Computed values

crystal  case  method  remark  result
AlN(0001) with θ(NH2) = 0.75 and θ(NH3) = 0.25 per top-layer Al atom  reaction N-H* + MoOF4 → N-MoF4(OH)*, A = 1.00 nm², P = 10 Pa  transition-state theory on optB88-vdW//r2SCAN+rVV10  r2SCAN+rVV10 missed its lab check on sticking probabilities; a lower path may exist; includes a surface proton's move; other bonds change too; the polar slab has an unscreened field; with estimated vibrations  log10 of the rate constant of the reaction from the adsorbed state in s⁻¹ (250 °C) 6.7
Si at the Σ9 (221)[1-10] symmetric tilt grain boundary in bcc Mo  occupying Mo lattice sites, 3.36 solutes per nm²  PBEsol + Landauer transport  the same calculation in r2SCAN missed its lab check on pure metals' clean boundaries; may not be converged  specific resistance added to the clean boundary's 0.186 fΩ m²; specific resistance 1.03 fΩ m²; mean electron reflection probability 56.1 %; Landauer conductance per area 0.5438 ×10¹⁵ S/m²
cubic In2O3  Cu replacing In (Cu_In), on In bonded to 6 O at 2.19 Å on average, magnetization 2 μB per cell at charge 0 and 1 μB per cell at charge -1, not the lowest-energy form at charge 0  HISS + one-dimensional multiphonon theory with HSE06 coupling  other routes probably dominate; such values missed their lab check badly, and real capture can be far faster  direct multiphonon capture cross-section at 300 K (electron capture at charge 0) 4.3e-19 cm²
a-InGaZnO (In:Ga:Zn = 2:1:1)  In atom (bonded to 6 O at 2.08 to 2.37 Å), sample 5, generated by quenching, no defect introduced  r2SCAN with semicore states  such values missed their lab check, which had only other elements; a learned potential made the glass  quadrupole coupling C_Q of ¹¹⁵In 202 MHz
trifluoroacetylacetone (enol) adsorbed on bare Rh(111)  associative (non-dissociative) adsorption at 1.01 nm⁻²  r2SCAN+rVV10  -  net Bader charge on the adsorbate -0.61 e; work function change on adsorption -0.25 eV
Si  N-Au pair (N_Si–Au_Si), charge 0, spin 1, about C3v symmetry, nucleus: Si with 4 Si at 2.34 to 2.36 Å, 3.82 Å from the atom with the most spin, mean of 3 alike  HSE06 hybrid DFT  the ground state is unsure  net spin on the atom (in its Voronoi cell) 0.006 electrons; net s spin on the atom (in its PAW sphere) -0.001 electrons; net p spin on the atom (in its PAW sphere) -0.002 electrons; net d spin on the atom (in its PAW sphere) 0.002 electrons
a-InGaZnO4 (cooling rate 3 K/ps)  Ga atom (neighbours O at 1.81, 1.93, 1.97, 1.98 and 2.00 Å; nearest metal Zn at 3.09 Å; 3.71 Å from the defect) at interstitial H (charge +1; as a hydroxyl; nearest metals Zn at 2.4 Å, Zn at 2.5 Å, In at 2.7 Å, Ga at 2.7 Å and Zn at 2.8 Å)  LAK on r2SCAN geometries  such values missed their lab check; a learned potential made the glass; includes a lasting rearrangement of the glass  quadrupole coupling C_Q of ⁷¹Ga -3.3 MHz; field-gradient asymmetry η 0.84
gas-phase reaction Mo(NH2)5 → Mo(NH2)4 + NH2  -  a collision-limit estimate on ωB97M-V//PBE0-D3(BJ)  not checked against measurements  log10 of an upper bound on the high-pressure rate constant in s⁻¹ (200 °C) -10.1; log10 of an upper bound on the high-pressure rate constant in s⁻¹ (300 °C) -5.5; log10 of an upper bound on the high-pressure rate constant in s⁻¹ (400 °C) -2.2
splitting of CH3NCH* into co-products CH3N* and CH* on the (110) face of tungsten  -  harmonic transition-state theory on r2SCAN+rVV10//rev-vdW-DF2  the same calculation in rev-vdW-DF2 missed its lab check on barriers  log10 of the forward rate constant in s⁻¹ (200 °C) 6.2; log10 of the forward rate constant in s⁻¹ (300 °C) 7.4; log10 of the forward rate constant in s⁻¹ (400 °C) 8.2; log10 of the backward rate constant in s⁻¹ (300 °C, per site at unit coverages) -5.4
gaseous ZnMeBr  name: bromo(methyl)zinc  ωB97M-V without VV10//ωB97X-D3(BJ)  not checked against measurements  mean static electronic polarizability 9.05 Å³
second intermediate in the aqueous cleavage of the Si-N bond of Si(OSiH3)2(NH2)-NHSiH3 (a cluster model of silicon oxynitride) by HF  3 further explicit waters, etchant at 1 mol/L, associative path; at this point: adduct  B3LYP-D4/C-PCM  -  Si-N distance (bond to the leaving group) 1.765 Å; Si-F distance (new bond) 1.737 Å; angle between the new bond and the bond to the leaving group 176 degrees
SiH3* dissociation to SiH2* + H* on Si-terminated RhSi(011), a MnP-type structure indexed with b < a < c  -  optB88-vdW//rev-vdW-DF2  the same calculation in rev-vdW-DF2 missed its lab check  activation barrier from the adsorbed reactant 0.19 eV
nitrogen incorporated in place of oxygen in an amorphous oxide of In, Ga and Zn in the atomic ratio 2:1:3  O site, d(O–Zn) = 1.98, 2.08 Å and d(O–In) = 2.17, 2.22 Å in the pristine structure  r2SCAN meta-GGA  a learned potential made the glass; not checked against measurements, and a related check on crystals missed; a single hole may be bound too weakly; one site in one model  effective correlation energy U 0.49 eV
non-crystalline HfO2 with 6.7 surface OH groups per square nanometer  reaction [C5H7O2]* + Hf(NEtMe)4 → NEtMe* + [C5H7O2]Hf(NEtMe)3* (Hf(NEtMe)4 = tetrakis(ethylmethylamido)hafnium) at a full inhibitor layer of acetylacetone (enol) (bound by Hacac + OH* → C5H7O2* + H2O; 3.3 per nm²), less one molecule per cell,, A = 1.19 nm², P = 10 Pa  transition-state theory on optB88-vdW//r2SCAN+rVV10  not checked against measurements; crowded by its periodic images; from a constrained structure, not a true saddle; one patch of a glass that a learned potential made; other bonds change too; the product can fall back, so it assumes a further step that takes 1 s; with estimated vibrations  log10 of the net rate per site in s⁻¹, ignoring competing reactions (150 °C) -22.5; log10 of the net rate per site in s⁻¹, ignoring competing reactions (250 °C) -19.9; log10 of the net rate per site in s⁻¹, ignoring competing reactions (350 °C) -18.3
fragmentation of an isolated B(CF3)Cl2 molecule into BCl2⁻ and CF3 upon electron attachment  -  ωB97M-V//ωB97X-D3(BJ)  not checked against measurements  thermochemical threshold energy at 0 K 2.98 eV
gaseous Os(CO)4  -  PBE0-D3(BJ)  -  dipole moment 1.18 D; HOMO energy -6.64 eV; calculated HOMO-LUMO gap 3.41 eV; zero-point energy 88.6 kJ/mol; standard entropy at 298 K 401 J/(mol K); harmonic wavenumber of the strongest infrared band 2094 cm-1